First-principles data

trigonal HfMn3Zr2 (#164), no spin
functional: PBEsol
remark: doubtful: the average over energy may be far from the value at the Fermi level itself, and can even change the other way
density of states within about 0.4 eV of the Fermi level: 1.443 states/eV per atom

rhombohedral C5Ge3Si6 (#160)
functional: GFN1-xTB (tight binding)
remark: doubtful: it relaxed to a cell whose proportions differ from the given one's by over 8%
density of states within about 0.4 eV of the Fermi level: 0.294 states/eV per atom

orthorhombic Bi2S4Sb (#74)
functional: r2SCAN+SOC
density of states within about 0.4 eV of the Fermi level: 0.307 states/eV per atom

tetragonal Ge3Nb2SiTa4Zr2 (#107)
functional: r2SCAN
density of states within about 0.4 eV of the Fermi level: 0.405 states/eV per atom

rhombohedral O8SbTi3Zn2 (#166), on the lattice of Zn2SbNi3O8
functional: r2SCAN
density of states within about 0.4 eV of the Fermi level: 0.410 states/eV per atom
shear modulus (Hill average): 43.47 GPa
Young's modulus (Hill average): 123.0 GPa
elastic constant C11: 274.5 GPa
elastic constant C12: 185.5 GPa
elastic constant C13: 233.3 GPa

trigonal Pt3S5Se5Zr2 (#156)
functional: rev-vdW-DF2
density of states within about 0.4 eV of the Fermi level: 0.162 states/eV per atom

monoclinic Pt3SnTe8 (#10), -4.5% biaxial strain in the (010) plane, other dimensions held
functional: r2SCAN
density of states within about 0.4 eV of the Fermi level: 0.329 states/eV per atom
energy relative to the unstrained cell: 39.82 meV/atom
mean in-plane stress, positive in tension: -5.770 GPa

tetragonal AgAl3CoNi (#99)
functional: PBEsol+SOC
density of states within about 0.4 eV of the Fermi level: 0.390 states/eV per atom
largest spin moment on one atom: 0.477 μB
largest orbital moment on one atom, in size: 0.019 μB

orthorhombic Al6Ir5 (#71)
functional: HSE06
density of states within about 0.4 eV of the Fermi level: 0.202 states/eV per atom

Mo3VS8 (Pmm2)
functional: rVV10
density of states within about 0.4 eV of the Fermi level: 0.320 states/eV per atom

trigonal Mo2Re2S7Se (#156), at 1 GPa
functional: vdW-DF3-opt1
density of states within about 0.4 eV of the Fermi level: 0.519 states/eV per atom

cubic CoPt7 (#225), spins alternating (111) planes
functional: TM
density of states within about 0.4 eV of the Fermi level: 1.093 states/eV per atom
largest spin moment on one atom: 2.191 μB

rhombohedral Re3S4SnTe4 (#160)
functional: r2SCAN
density of states within about 0.4 eV of the Fermi level: 0.394 states/eV per atom

Co4CO (Fdd2)
functional: r2SCAN
density of states within about 0.4 eV of the Fermi level: 0.772 states/eV per atom
spin polarisation near the Fermi level: -66.89 %
largest spin moment on one atom: 1.718 μB

hexagonal Cd15Pt (#187)
functional: r2SCAN
density of states within about 0.4 eV of the Fermi level: 0.239 states/eV per atom

rhombohedral MnSb4Se8 (#166), +2.4% biaxial strain in the (0001) plane, other dimensions held
functional: MS0
density of states within about 0.4 eV of the Fermi level: 0.403 states/eV per atom
spin polarisation near the Fermi level: 12.63 %
largest spin moment on one atom: 4.164 μB

Ba6NiAg (P-31c)
functional: r2SCAN
density of states within about 0.4 eV of the Fermi level: 0.954 states/eV per atom
shear modulus (Hill average): 6.20 GPa
Young's modulus (Hill average): 15.78 GPa
elastic constant C11: 20.17 GPa
elastic constant C12: 7.01 GPa
elastic constant C13: 6.11 GPa

cubic B12Pu (#225), +3% uniaxial strain along [001], other dimensions held
functional: r2SCAN
density of states within about 0.4 eV of the Fermi level: 0.166 states/eV per atom
spin polarisation near the Fermi level: 25.39 %
largest spin moment on one atom: 4.565 μB
energy relative to the unstrained cell: 9.752 meV/atom
uniaxial stress, positive in tension: 13.02 GPa

Cr2AgCu (P4/mmm)
functional: HSE12
remark: doubtful: it relaxed to a cell whose proportions differ from the given one's by over 8%
density of states within about 0.4 eV of the Fermi level: 0.306 states/eV per atom
largest spin moment on one atom: 4.054 μB

tetragonal Ba2CuFeO3S (#129), -3.6% biaxial strain in the (100) plane, other dimensions held
functional: r2SCAN
density of states within about 0.4 eV of the Fermi level: 0.140 states/eV per atom
spin polarisation near the Fermi level: -47.44 %
largest spin moment on one atom: 3.946 μB
energy relative to the unstrained cell: 30.64 meV/atom
mean in-plane stress, positive in tension: -8.647 GPa

orthorhombic AgAlTe2 (#38)
functional: HSE06
density of states within about 0.4 eV of the Fermi level: 0.090 states/eV per atom

Ti2Rh2Co2ZnAl (Fmm2)
functional: PBEsol
density of states within about 0.4 eV of the Fermi level: 0.616 states/eV per atom
energy relative to the P-4m2 order with 100% unlike pairs: 51.43 meV/atom

Ag2SnBi (P3m1)
functional: optB88-vdW
density of states within about 0.4 eV of the Fermi level: 0.414 states/eV per atom

triclinic C2In12NP3 (#1)
functional: r2SCAN+SOC
density of states within about 0.4 eV of the Fermi level: 0.245 states/eV per atom